Sn2NiCu5 [Amm2], -1% equibiaxial strain in (010)
functional: MS2
density of states within about 0.2 eV of the Fermi level: 0.394 states/eV per atom

InFe3O6 [R3], +3% biaxial strain in the (0001) plane
functional: PBEsol
lattice constant a: 5.288 Å
lattice constant c: 13.42 Å
density: 5.801 g/cm³
mean distance to the nearest neighbour: 1.976 Å
shortest distance from Fe to its first shell of neighbours: 1.952 Å
longest distance from Fe to its first shell of neighbours: 2.166 Å